Cu2 Hg1 S1 Si1 Te3 (Cm) / r2SCAN+rVV10 / minimum Grüneisen parameter of zone-center modes above 50 cm⁻¹: -0.02 / Grüneisen parameter γ of the highest Γ-point mode: 0.95 / pressure derivative of the highest Raman-active phonon frequency: 7.24 cm⁻¹ per GPa / frequency shift per unit pressure of the highest Gamma-point phonon: 7.24 cm⁻¹ per GPa / frequency of the highest optical mode at q = 0 neglecting LO–TO splitting: 452 1/cm / bulk modulus B under hydrostatic conditions: 59 GPa